| formula | symmetry | case | functional | result |
|---|---|---|---|---|
| Sn2Ir2Zn | P-3m1, #164 | - | r2SCAN | lattice parameter along the a axis 4.360 Å; cell parameter along the c axis 5.492 Å; crystal density 12.62 g/cm^3; average nearest-neighbour interatomic distance 2.682 Å; shortest interatomic distance d_min 2.679 Å |
| Al4CuAg5 | Pm, #6 | Ag-site Mg (Mg(Ag)) (site 4 of 5), site fraction 1/20 | r2SCAN | lattice parameter along the a axis 2.871 Å; cell length b 4.523 Å; cell parameter along the c axis 12.34 Å; ⟨dNN⟩ (dopant site, 12-fold coordination) 2.864 Å; atomic volume change ΔΩ/Ω0 0.385 % |